First-principles data

## rhombohedral MgCrF₆ (space group R-3), at T = 300 K
r²SCAN+U results
κ_L along a: 5.8 W m⁻¹ K⁻¹
LTC along the b-axis: 5.8 W m⁻¹ K⁻¹
κ_lat (c axis): 7.9 W m⁻¹ K⁻¹

## 2H-LiNbS₂, at T = 600 K
r2SCAN meta-GGA results
lattice thermal conductivity: 6.2 W m⁻¹ K⁻¹
lattice thermal conductivity κ_pure of isotopically pure material: 6.2 W m⁻¹ K⁻¹
lattice thermal conductivity at a grain size of 100 nm: 5.1 W m⁻¹ K⁻¹
lattice thermal diffusivity (D_lat): 2.5 mm²/s
volumetric specific heat at constant volume: 2.51 MJ/(m³ K)
anharmonic linewidth/frequency (heat-capacity-weighted, %): 4.4

## monoclinic LiBaBS₃ (space group P2₁/c), at T = 300 K
r2SCAN meta-GGA results
κ_L along a: 0.71 W m⁻¹ K⁻¹
LTC along the b-axis: 0.80 W m⁻¹ K⁻¹
κ_lat (c axis): 0.77 W m⁻¹ K⁻¹

## monoclinic AgS₂ (space group C2/m), at T = 600 K
r²SCAN+rVV10 results
κ_L along a: 0.97 W m⁻¹ K⁻¹
LTC along the b-axis: 2.9 W m⁻¹ K⁻¹
κ_lat (c axis): 0.63 W m⁻¹ K⁻¹

## tetragonal NaCuO (space group I4/mmm), at T = 300 K
r2SCAN meta-GGA results
κ_L along a: 5.3 W m⁻¹ K⁻¹
LTC along the b-axis: 5.3 W m⁻¹ K⁻¹
κ_lat (c axis): 5.2 W m⁻¹ K⁻¹

## Na2Dy2B2TeO10 (space group P21/c), at 600 K
r2SCAN meta-GGA results
κ_L along a: 1.5 W m⁻¹ K⁻¹
LTC along the b-axis: 1.9 W m⁻¹ K⁻¹
κ_lat (c axis): 2.2 W m⁻¹ K⁻¹

## tetragonal Zn₂SnTe₄ (space group P-42m), at T = 600 K
r²SCAN+rVV10 results
κ_L along a: 2.1 W m⁻¹ K⁻¹
LTC along the b-axis: 2.1 W m⁻¹ K⁻¹
κ_lat (c axis): 2.5 W m⁻¹ K⁻¹

## stillwellite-type BaBPO₅, at T = 600 K
r2SCAN meta-GGA results
lattice thermal conductivity: 1.7 W m⁻¹ K⁻¹
lattice thermal conductivity κ_pure of isotopically pure material: 1.7 W m⁻¹ K⁻¹
lattice thermal conductivity at a grain size of 100 nm: 1.6 W m⁻¹ K⁻¹
lattice thermal diffusivity (D_lat): 0.62 mm²/s
volumetric specific heat at constant volume: 2.72 MJ/(m³ K)
anharmonic linewidth/frequency (heat-capacity-weighted, %): 5.1